Calculated properties

At the HSE level, the Ge-B pair (Ge_Si–B_Si) in 4H-carborundum (4H polytype, charge 0, spin 1/2, on the hexagonal site of Si and the hexagonal site of Si, about C1 symmetry, nucleus: C with 3 Si at 1.86 Å, with the most spin) shows an A_iso(¹³C) of 81.7 MHz, an axial component b of the carbon-13 hyperfine tensor (A∥ = a + 2b) of 52.6 MHz, a ∫(ρ↑ − ρ↓) dV over the atom's Voronoi cell of 0.588 electrons, an atomic s spin population ρs (PAW sphere) of 0.022 electrons and a spin-up minus spin-down p occupation in the atom's PAW sphere of 0.298 electrons.